Compound & Symmetry & System & Functional & Remark & Result \\
\hline
B2(a) → 2 B(a), RhAl(110), Al/Rh termination & - & - & r2SCAN+rVV10//rev-vdW-DF2 & the same calculation in rev-vdW-DF2 missed its lab check; the barrier may be too low, as DFT didn't follow the whole path & activation barrier from the adsorbed reactant 0.80 eV \\
GaMe adsorbed on α-cristobalite SiO2(101) with 4.9 single silanols per nm² & - & 0.61 intact molecules per nm² & ωB97M-V//r2SCAN+rVV10 & the same calculation in r2SCAN+rVV10 missed its lab check; at best metastable, as a reacted form is lower in r2SCAN+rVV10 & adsorption energy (negative if bound) -0.64 eV \\
Al at the Σ11 STGB (boundary plane (113), tilt axis [1-10]) in fcc Ir & - & sitting substitutionally on Ir positions, solute excess counted as 2.72 solute atoms per nm² & r2SCAN & - & shortest Al-Ir distance 2.52 Å; Bader charge of the Al solute 2.29 e; expansion normal to the boundary, relative to the clean one -0.02 Å \\
O$_{2}$(a) → 2 O(a) step on a NbSi$_{2}$(10-12) slab with Si termination & - & - & rev-vdW-DF2 & not checked against measurements; the surface itself rearranges & reaction energy (each species adsorbed separately) -5.13 eV \\
Al3Sc & Pm-3m & randomly placed interstitial N atoms, 2.9 per 100 lattice sites & r2SCAN on PBEsol geometries & - & density of states at the Fermi level 0.32 states/(eV atom) \\
wurtzite ZnO & P63mc & interstitial H, in the growth that favours it most, with chemical potentials relative to the elements of -0.71 eV for H & r2SCAN with HSE06 band edges + a hydrogenic model with r2SCAN's band mass & not checked against measurements & formation energy with Fermi level at valence band top (charge 0) 1.64 eV \\
amorphous 1:2:1 indium-gallium-zinc oxide & - & O atom (bonded to 2 In, 1 Ga and 1 Zn; 3.97 Å from the defect) at interstitial H (charge -1; as a hydroxyl; nearest metals Ga at 2.5 Å, Ga at 2.6 Å, Ga at 2.6 Å, In at 2.7 Å and Ga at 3.4 Å) & LAK on r2SCAN geometries & such values missed their lab check; a learned potential made the glass; metals trap two of the electrons, and in HSE06 such forms are almost never as stable as charge +1; includes a lasting rearrangement of the glass & quadrupole coupling C_Q of ¹⁷O -2.42 MHz \\
the (10-16)[1-210] symmetric tilt grain boundary in hcp Re & - & - & r2SCAN & not checked against measurements; may depend on the cell's size & work of separation to the crystal's plain, relaxed faces 5.09 J/m² \\
polar orthorhombic HfO$_{2}$ (space group Pca2₁) & - & (111) film, biaxial in-plane strain of +3% & HSE06 on r2SCAN+rVV10 geometries & not checked against measurements & computed band gap 6.1 eV \\
isolated neutral Ti–V atom pair & - & spin treatment: unrestricted, state: lowest found & scalar-relativistic PBE0 & unlike r2SCAN's & net number of unpaired spins (1.3 Å apart) 3; net number of unpaired spins (1.4 Å apart) 3 \\
gas-phase ion-pair formation e⁻ + HfMe3 → HfMe2⁺ + CH3⁻ + e⁻ & - & - & B2GP-PLYP-D3(BJ)//ωB97X-D3(BJ) & not checked against measurements & thermochemical threshold energy at 0 K 9.43 eV \\
amorphous Ga-Zn-O with Ga:Zn = 1:2 & - & Zn atom (bonded to 4 O at 1.94 to 2.16 Å), pristine, quenched model 1 & LAK on r2SCAN geometries & such values missed their lab check; a learned potential made the glass & quadrupole coupling C_Q of ⁶⁷Zn -12.3 MHz \\